{"compound": "Ba2 O4 Ti1", "space_group": "P21/c, monoclinic", "method": "r²SCAN", "rms displacement along one axis at 298 K (Ba) [Å]": 0.097, "rms displacement along one axis at 298 K (Ti) [Å]": 0.079, "rms displacement along one axis at 298 K (O) [Å]": 0.121}
{"compound": "Li2 O4 Si1 Sr1", "space_group": "P3121, trigonal", "method": "r²SCAN", "rms displacement along one axis at 298 K (Li) [Å]": 0.100, "rms displacement along one axis at 298 K (Sr) [Å]": 0.078, "rms displacement along one axis at 298 K (Si) [Å]": 0.063, "rms displacement along one axis at 298 K (O) [Å]": 0.082}
{"compound": "Ca1 Mg1 O4 Sn1", "space_group": "Imma, orthorhombic", "method": "r²SCAN", "rms displacement along one axis at 298 K (Ca) [Å]": 0.081, "rms displacement along one axis at 298 K (Mg) [Å]": 0.082, "rms displacement along one axis at 298 K (Sn) [Å]": 0.068, "rms displacement along one axis at 298 K (O) [Å]": 0.084}
{"compound": "K4GeO4", "space_group": "P-1", "method": "r²SCAN", "rms displacement along one axis at 298 K (K) [Å]": 0.143, "rms displacement along one axis at 298 K (Ge) [Å]": 0.103, "rms displacement along one axis at 298 K (O) [Å]": 0.137}
{"compound": "Br3 Mo1", "space_group": "P63/mcm, hexagonal", "method": "r2SCAN+U+rVV10", "rms displacement along one axis at 298 K (Mo) [Å]": 0.139, "rms displacement along one axis at 298 K (Br) [Å]": 0.160}
{"compound": "Ba1 Br1 Sb1", "space_group": "P21/m, monoclinic", "method": "r2SCAN+rVV10", "rms displacement along one axis at 298 K (Ba) [Å]": 0.104, "rms displacement along one axis at 298 K (Sb) [Å]": 0.105, "rms displacement along one axis at 298 K (Br) [Å]": 0.120}
{"compound": "iodargyrite (AgI)", "method": "r2SCAN+rVV10", "rms displacement along one axis at 298 K (Ag) [Å]": 0.285, "rms displacement along one axis at 298 K (I) [Å]": 0.235}
{"compound": "B1 Sc3 Tl1", "space_group": "Pm-3m, cubic", "method": "r²SCAN", "rms displacement along one axis at 298 K (Sc) [Å]": 0.097, "rms displacement along one axis at 298 K (Tl) [Å]": 0.099, "rms displacement along one axis at 298 K (B) [Å]": 0.075}
{"compound": "Cl1 Ho1 O3 Se1", "space_group": "Pnma, orthorhombic", "method": "r²SCAN", "rms displacement along one axis at 298 K (Ho) [Å]": 0.087, "rms displacement along one axis at 298 K (Se) [Å]": 0.097, "rms displacement along one axis at 298 K (Cl) [Å]": 0.146, "rms displacement along one axis at 298 K (O) [Å]": 0.123}
{"compound": "In2 S2 Se2 Sr1", "space_group": "Cccm, orthorhombic", "method": "r2SCAN+rVV10", "rms displacement along one axis at 298 K (Sr) [Å]": 0.118, "rms displacement along one axis at 298 K (In) [Å]": 0.116, "rms displacement along one axis at 298 K (Se) [Å]": 0.114, "rms displacement along one axis at 298 K (S) [Å]": 0.112}
{"compound": "NbO(PO4)", "space_group": "Pna21", "method": "r²SCAN", "rms displacement along one axis at 298 K (Nb) [Å]": 0.069, "rms displacement along one axis at 298 K (P) [Å]": 0.069, "rms displacement along one axis at 298 K (O) [Å]": 0.118}
{"compound": "double perovskite Ba2CoWO6", "method": "r2SCAN+U", "rms displacement along one axis at 298 K (Ba) [Å]": 0.077, "rms displacement along one axis at 298 K (Co) [Å]": 0.070, "rms displacement along one axis at 298 K (W) [Å]": 0.056, "rms displacement along one axis at 298 K (O) [Å]": 0.084}
{"compound": "Ir3 Zr5", "space_group": "P63/mcm, hexagonal", "method": "r²SCAN", "rms displacement along one axis at 298 K (Zr) [Å]": 0.079, "rms displacement along one axis at 298 K (Ir) [Å]": 0.080}
{"compound": "Ni2 O5 S1", "space_group": "C2/m, monoclinic", "method": "r2SCAN+U", "rms displacement along one axis at 298 K (Ni) [Å]": 0.088, "rms displacement along one axis at 298 K (S) [Å]": 0.079, "rms displacement along one axis at 298 K (O) [Å]": 0.108}
{"compound": "B4 Ir3 Zr1", "space_group": "P63/m, hexagonal", "method": "r²SCAN", "rms displacement along one axis at 298 K (Zr) [Å]": 0.055, "rms displacement along one axis at 298 K (Ir) [Å]": 0.055, "rms displacement along one axis at 298 K (B) [Å]": 0.077}
{"compound": "SrAl2Si2O8", "space_group": "C2/c", "method": "r²SCAN", "rms displacement along one axis at 298 K (Sr) [Å]": 0.112, "rms displacement along one axis at 298 K (Al) [Å]": 0.080, "rms displacement along one axis at 298 K (Si) [Å]": 0.079, "rms displacement along one axis at 298 K (O) [Å]": 0.107}